Computed values

At the TASK level, an N dangling bond bonded to two Si, close to the interface of Si3N4 on (001) Si (Si side of interface 1, d = 0.6 Å) (remark: one site in one model; the same calculation in HSE06 failed its lab check) shows an E(0/-1) − EV, with EV of Si of 0.11 eV.
According to TASK, model 2 of an F-containing O vacancy near the interface of SiO2 on Si(001) (Si side of interface 1, d = 0.8 Å) (remark: one site in one model; the same calculation in HSE06 missed its lab check) has an E(+1/-1) − EV, with EV of Si of 0.40 eV.